First-principles data

Compound, Space group, Case, Functional, Remark, Mobility of electrons in the photodiode [cm²/(V s)], Mobility of holes in the photodiode [cm²/(V s)]
pyrite-type CdSe2, -, "wavelength: 630, thickness: 500, diameter: 5, bias: 0, gap: HSE06, bands: semilocal", AMSET (on r2SCAN's bands), -, 30.7, 35.9
La3Ga5O12, Ia-3d, "wavelength: 213, thickness: 1200, diameter: 40, bias: 3, gap: HSE06, bands: semilocal, shift: 0.72", AMSET (on r2SCAN's bands), with an input set by hand, 122.1, 4.3